Computed values

Task: estimate the harmonic transition-state theory on r2SCAN+rVV10//rev-vdW-DF2 result for the reaction Al(CH3CH(CH2)CH3)3Br* → Al(CH3CH(CH2)CH3)3* + Br* on Al-terminated Al3Ta(110) (remark: the same calculation in rev-vdW-DF2 missed its lab check on barriers).
Answer: log10 of the forward rate constant in s⁻¹ at 200 °C 7.4, log10 of the forward rate constant in s⁻¹ at 300 °C 8.3, log10 of the forward rate constant in s⁻¹ at 400 °C 9.0 and log10(k_rev/s⁻¹) at 300 °C, per site at unit coverages 8.2